grain boundary diffusion of Ti along the Σ5 (210)[001] symmetric tilt grain boundary in fcc Cu by GGA-PBEsol (remark: the same calculation in r2SCAN missed its lab check; may depend on the cell's width) => minimum activation energy over directions, referenced to bulk diffusion -0.96 eV, segregation-corrected activation energy difference, Qgb + E_seg − Q_bulk (easiest direction) -1.35 eV
grain boundary diffusion of Cl along the Σ5 (210)[001] symmetric tilt grain boundary in fcc Ag by GGA-PBEsol (remark: the same calculation in r2SCAN missed its lab check; may depend on the cell's width) => minimum activation energy over directions, referenced to bulk diffusion -0.83 eV, segregation-corrected activation energy difference, Qgb + E_seg − Q_bulk (easiest direction) -1.51 eV
Si diffusion along the coincidence interface of Mo(110) with Ti-terminated TiN(111), matched at 14:13 surface cells, rotated by 0.8°, TiN strained by 0.2% and -2.7% by GGA-PBEsol (remark: the same calculation in r2SCAN missed its lab check; an idealized interface; may depend on the cell's width) => minimum activation energy over directions, referenced to bulk diffusion -0.21 eV, segregation-corrected activation energy difference, Qgb + E_seg − Q_bulk (easiest direction) -0.61 eV
S diffusion along the coincidence interface of Cu(111) with Al-terminated α-Al2O3(0001), 13:4 lattice match, 13.9° rotation, strains of -4.2% and -4.2% in Al2O3 by GGA-PBEsol (remark: the same calculation in r2SCAN missed its lab check; an idealized interface; metastable, as the host can rebuild around the defect; the cell's two interfaces act on each other across the thin layer) => minimum activation energy over directions, referenced to bulk diffusion -0.32 eV, segregation-corrected activation energy difference, Qgb + E_seg − Q_bulk (easiest direction) -1.34 eV
lateral Ru diffusion within the coincidence-lattice interface of Ir(111) on Ti-terminated TiN(111), 16:13 lattice match, 13.9° rotation, strains of 0.8% and 0.8% in TiN by RPBE (remark: the same calculation in r2SCAN missed its lab check; an idealized interface; metastable, as the host can rebuild around the defect; not relaxed in its magnetic state) => minimum activation energy over directions, referenced to bulk diffusion -0.46 eV, segregation-corrected activation energy difference, Qgb + E_seg − Q_bulk (easiest direction) -0.43 eV